Simulation summary

the gas-phase dissociative ionization e⁻ + GeH2(NH2) → GeH2⁺ (as loosely held pieces) + NH2 + 2 e⁻ was studied in r2SCAN-D4//ωB97X-D3(BJ) (remark: not checked against measurements), where its thermodynamic threshold energy at 0 K equals 11.54 eV.
Within ωB97M-V//ωB97X-D3(BJ), dissociative ionization of gaseous MoCl(CO)2 by electron impact to give MoCl(CO) + CO⁺ + 2 e⁻ (remark: not checked against measurements; a ground state's spin is unsure) is found to have a thermodynamic threshold energy at 0 K of 15.37 eV.
the gas-phase ion-pair formation e⁻ + SiBr(NMe2) → SiBr⁺ + NMe2⁻ + e⁻ was studied in B2GP-PLYP-D3(BJ)//ωB97X-D3(BJ) (remark: not checked against measurements), where its thermodynamic threshold energy at 0 K equals 10.77 eV.
the gas-phase ion-pair formation e⁻ + SnMeEt → SnEt⁺ + CH3⁻ + e⁻ was studied in ωB97M-V//ωB97X-D3(BJ) (remark: not checked against measurements), where its thermodynamic threshold energy at 0 K equals 8.98 eV.
Within PBE0-D3(BJ)//ωB97X-D3(BJ), the dissociative attachment of a free electron to NbI2 (gas phase, products NbI⁻ and I) (remark: not checked against measurements; a ground state's spin is unsure) is found to have a thermodynamic threshold energy at 0 K of 2.14 eV.
the gas-phase DI channel e⁻ + GaClI2 → 2e⁻ + GaI2⁺ + Cl was studied in B2GP-PLYP-D3(BJ)//ωB97X-D3(BJ) (remark: not checked against measurements), where its thermodynamic threshold energy at 0 K equals 11.26 eV.
Within PBE0-D3(BJ)//ωB97X-D3(BJ), the gas-phase reaction e + HNSi → NH + Si⁺ + 2e (parent molecule: iminosilylene) (remark: not checked against measurements) is found to have a thermodynamic threshold energy at 0 K of 14.45 eV.
Within PBE0-D3(BJ)//ωB97X-D3(BJ), the gas-phase DEA reaction LaF3 + e⁻ → LaF2 + F⁻ (remark: not checked against measurements) is found to have a thermodynamic threshold energy at 0 K of 3.29 eV.
the gas-phase dissociative ionization e⁻ + InO(OH) → In(OH) + O⁺ + 2 e⁻ was studied in PBE0-D3(BJ)//ωB97X-D3(BJ) (remark: not checked against measurements), where its thermodynamic threshold energy at 0 K equals 16.07 eV.
the gas-phase DI channel e⁻ + BCl2Br → 2e⁻ + BCl2⁺ + Br was studied in ωB97M-V//ωB97X-D3(BJ) (remark: not checked against measurements), where its thermodynamic threshold energy at 0 K equals 11.49 eV.
the gas-phase dissociative electron attachment e⁻ + AcOtBu → (CH3)3COCO + CH3⁻ (parent molecule: tert-butyl acetate) was studied in r2SCAN-D4//ωB97X-D3(BJ) (remark: not checked against measurements), where its thermodynamic threshold energy at 0 K equals 3.73 eV.
the gas-phase DEA reaction ReO2Cl3 + e⁻ → ReOCl3 + O⁻ was studied in r2SCAN-D4//ωB97X-D3(BJ) (remark: not checked against measurements), where its thermodynamic threshold energy at 0 K equals 3.44 eV.
the NH2⁻ + Ta DEA channel of gaseous Ta(NH2) was studied in B2GP-PLYP-D3(BJ)//ωB97X-D3(BJ) (remark: not checked against measurements; spin-contaminated; an atom's spin-orbit lowering may be too small), where its thermodynamic threshold energy at 0 K equals 3.26 eV.
the gas-phase ion-pair formation e⁻ + CoCl(OH) → CoCl⁺ + OH⁻ + e⁻ was studied in ωB97M-V//ωB97X-D3(BJ) (remark: not checked against measurements), where its thermodynamic threshold energy at 0 K equals 11.08 eV.
Within ωB97M-V//ωB97X-D3(BJ), the gas-phase dissociative electron attachment e⁻ + RhCp(CO)(N2) → RhCp(CO)⁻ + N2 (remark: not checked against measurements) is found to have a thermodynamic threshold energy at 0 K of -0.50 eV.
the gas-phase DEA reaction AuBr3 + e⁻ → AuBr2 + Br⁻ was studied in r2SCAN-D4//ωB97X-D3(BJ) (remark: not checked against measurements), where its thermodynamic threshold energy at 0 K equals -2.37 eV.
the gas-phase dissociative electron attachment e⁻ + Si(NH2)(OMe)3 → Si(NH2)(OMe)2 + OCH3⁻ was studied in r2SCAN-D4//ωB97X-D3(BJ) (remark: not checked against measurements), where its thermodynamic threshold energy at 0 K equals 3.53 eV.
Within r2SCAN-D4//ωB97X-D3(BJ), the gas-phase dissociative ionization e⁻ + B(OMe) → B + OCH3⁺ (rearranged) + 2 e⁻ (remark: not checked against measurements) is found to have a thermodynamic threshold energy at 0 K of 13.48 eV.
Within ωB97M-V//ωB97X-D3(BJ), the gas-phase reaction e + TaCl4(OAc) → TaCl3(OAc) + Cl⁺ + 2e (remark: not checked against measurements) is found to have a thermodynamic threshold energy at 0 K of 16.76 eV.
the gas-phase dissociative ionization e⁻ + AsHMe → AsMe + H⁺ + 2 e⁻ was studied in r2SCAN-D4//ωB97X-D3(BJ) (remark: not checked against measurements), where its thermodynamic threshold energy at 0 K equals 16.48 eV.
the gas-phase ion-pair formation e⁻ + RuCl3(NH2) → RuCl3⁻ + NH2⁺ + e⁻ was studied in ωB97M-V//ωB97X-D3(BJ) (remark: not checked against measurements), where its thermodynamic threshold energy at 0 K equals 9.70 eV.
e + CH2=CHCN → H + CH2CCN+ + 2e (dissociative ionization, gas phase) (parent molecule: acrylonitrile) was studied in CCSD(T)//ωB97X-D3(BJ), where its thermodynamic threshold energy at 0 K equals 13.83 eV.
Within r2SCAN-D4//ωB97X-D3(BJ), the gas-phase reaction e + WO2F2 → WO2F + F⁺ + 2e (remark: not checked against measurements) is found to have a thermodynamic threshold energy at 0 K of 23.71 eV.
the gas-phase dissociative ionization e⁻ + GaCl(OH)2 → GaCl(OH) + OH⁺ + 2 e⁻ was studied in ωB97M-V//ωB97X-D3(BJ) (remark: not checked against measurements), where its thermodynamic threshold energy at 0 K equals 17.22 eV.